Ba2Au6ZnGa (space group R-3m); HSE06 hybrid DFT; electronic DOS in a window of about ±0.2 eV centered on the Fermi energy 0.380 states/eV per atom
ScFe3 (space group R-3m); r2SCAN meta-GGA; ΔH_f -0.10 eV/atom
HfZrCu2Sn4 (space group P4mm), Y substituting for Zr, 1 in 4; HSE06 hybrid DFT; electronic DOS in a window of about ±0.4 eV centered on the Fermi energy 0.344 states/eV per atom
Ti2Rh9Zn (space group P4/mmm); r2SCAN meta-GGA; electronic DOS in a window of about ±0.4 eV centered on the Fermi energy 0.855 states/eV per atom
TiTaMn (space group I4mm); r2SCAN meta-GGA; average volume per atom 14.9 Å³/atom
Zr3B4 (space group Immm); SevenNet-0 (machine-learned potential); average volume per atom 12.3 Å³/atom
CsRb2MgBr5 (space group Immm), neutral Rb_Cs center, 36-atom cell, chemical potentials of the pure elements; rVV10 (remark: doubtful: it includes the strain energy of another functional's geometry); defect formation energy 0.31 eV
InGa3Al2N3AsP2 (space group P1); HSE06 hybrid DFT; theoretical band gap 0.00 eV